[r²SCAN] Zr2Sn (space group P4/nmm), (100) surface, 4.1 Å film: density of states within about 0.2 eV of the Fermi level = 1.175 states/eV per atom
[GGA-PBEsol] ZrAg5 (space group P4/mmm) (remark: without LO-TO splitting): highest zone-center phonon frequency = 184 cm-1
[HSE] Fe6PtPdNi2 (110) (space group P4mm), film 5.6 angstroms in thickness: net magnetic moment = 2.15 μB/atom
[GGA-PBEsol] SrRuFeGe2 (space group I-4m2), neutral Fe vacancy, pure-element reservoirs, 25-atom supercell: formation energy = 0.88 eV
[HSE] Ta2CoSi2 (space group C2/m): density of states within about 0.2 eV of the Fermi level = 0.259 states/eV per atom
[MVS] PtCuAl6 (space group Pmmm), neutral Al vacancy (site 2 of 3), 32-atom cell: density of states within about 0.4 eV of the Fermi level = 0.339 states/eV per atom
[r²SCAN] Hf4InC2As (11-20) (space group P-6m2), film 8.3 angstroms in thickness: work function = 3.62 eV
[LDA] CaZnAs (space group C2/m), (010) surface, 4.2 Å film: ionization energy = 3.28 eV
[HISS] MgSc2SnN4 (space group Pmm2): theoretical widest gap near the Fermi level = 2.587 eV, theoretical gap between filled and empty levels = 2.587 eV
[r²SCAN] CsHg2TlTeSe3 (space group P1): volume = 37.2 Å³/atom
[r2SCAN+D3(BJ)-ATM] In4N3P (space group Pm), C substituting for N (site 2 of 3), 1 in 12 (remark: doubtful): net spin moment of the cell = 0.185 μB, largest spin moment on one atom = 0.030 μB
[vdW-DF-cx] Y2CuAl7 (space group P4mm), neutral Al vacancy (site 2 of 5), pure-element reservoirs, 30-atom supercell (remark: doubtful: it includes the strain energy of another functional's geometry): formation energy = 0.20 eV
[HSE] LaZn4 (space group Cmcm), neutral Zn vacancy (site 3 of 3), 30-atom cell: density of states within about 0.4 eV of the Fermi level = 0.509 states/eV per atom
[HISS] TaMn2Si (space group Fm-3m), (110) surface, 8.2 Å film: density of states within about 0.2 eV of the Fermi level = 0.169 states/eV per atom, spin polarisation near the Fermi level = -66.90 %, largest spin moment on one atom = 3.515 μB
[N12] Ti6CoCu (100) (space group I4/mmm), film 6.3 angstroms in thickness (remark: doubtful: it includes the strain energy of another functional's geometry): surface energy = 2.05 J/m2
[WC] ordered In0.5Al0.5As (space group Amm2), In-site Pb (8-fold site), on 1 of 12 sublattice sites: density of states within about 0.4 eV of the Fermi level = 0.321 states/eV per atom